{"formula": "bare anatase TiO2(101)", "case": "etch step *TiCl + HCl(g) → *TiCl-Cl + H (on 1 O) (HCl splitting its H-Cl bond; once the site has reacted with 1 HCl), 1.16 nm² cell", "xc": "r2SCAN+rVV10", "remark": "the saddle covers only a later part of the step", "interatomic Ti-Cl distance in the activated complex (bond made by the reaction) [Å]": 2.74, "r(Cl-H) at the TS, bond broken [Å]": 1.43, "lower bound on the imaginary frequency of the transition state [cm-1]": 262}